Formula & Symmetry & Theory & Result & lab value \\
\hline
CrHf4CN4 & #107 & DFT-PBEsol & density 12.45 g/cm³; mean distance to the nearest neighbour 2.158 Å; lattice constant a 3.166 Å; lattice constant c 22.21 Å; mean distance from the Hf site to its 6 nearest neighbours 2.241 Å & - \\
InScLi2S4 & #17 & DFT-HSE06 & density 2.742 g/cm³; mean distance to the nearest neighbour 2.450 Å; lattice constant a 5.702 Å; lattice constant b 11.25 Å; lattice constant c 5.700 Å; mean distance from the Li site to its 4 nearest neighbours 2.458 Å & - \\
Hg2Pb3S4Se & #160 & DFT-PBEsol & density 8.541 g/cm³; mean distance to the nearest neighbour 2.861 Å; lattice constant a 4.088 Å; lattice constant c 49.56 Å; mean distance from the Hg site to its 6 nearest neighbours 2.799 Å & - \\
cupric oxide & #64 & rev-vdW-DF2 & density 6.430 g/cm³; mean distance to the nearest neighbour 1.980 Å; lattice constant a 3.920 Å; lattice constant b 5.296 Å; lattice constant c 7.916 Å; mean distance from the Cu site to its 4 nearest neighbours 1.985 Å & CuO (tenorite, C2/c): density 6.4 g/cm³ \\